formula	space group	system	method	result
Sn$_{23}$Sr$_7$Sb$_2$O$_{32}$	P1, triclinic	-	HSE06	volume per atom 19 Å3/atom
Sn$_3$CdCu$_2$S$_8$	P4$_3$32, cubic	non-spin-polarized	r2SCAN+rVV10	calculated E$_g$ 1.0 eV
Sn$_3$GaPd$_2$	R-3m, rhombohedral	-	r2SCAN	shear modulus 22 GPa; Young's modulus E 60 GPa
Mg$_4$As$_2$O(110) surface	I4/mmm, tetragonal	-	r2SCAN+rVV10	γ$_{surf}$ 1.0 J m⁻²
V$_2$PbO$_7$	P-31c, trigonal	-	r2SCAN+U	bulk modulus K 28 GPa
calcium ferrate(IV) (CaFeO$_3$)	Pnma, orthorhombic	-	r2SCAN+U	shear modulus 89 GPa; Young's modulus E 227 GPa
GeSi	P3112	-	r2SCAN	net magnetization 0.0 μB/atom
BeRbCsSiTe$_4$	C2, monoclinic	-	r2SCAN+rVV10	shear modulus 7 GPa; Young's modulus E 18 GPa
V$_{12}$Li$_5$O$_{30}$	C2/m, monoclinic	-	r2SCAN	shear modulus 40 GPa; Young's modulus E 106 GPa
Be(HCO3)2	C2/c	(100) surface	band alignment in G0W0 (on r2SCAN's bands)	G0W0 ionization potential of the most stable surface 10.44 eV; one-shot GW electron affinity at the most stable facet 0.32 eV
Lu2AgZn	Fm-3m	-	r2SCAN	calculated E$_g$ 0.0 eV
Ti$_2$CBi$_2$	P-3m1, trigonal	-	r2SCAN+rVV10	volume per atom 20 Å3/atom